First-principles data

According to r2SCAN+rVV10, AgCuCdSiTe4 in I-4 has a volume of 29.2 Å³/atom.
According to r2SCAN, Ba4Sn11RuO16 in P1 has a volume of 19.5 Å³/atom.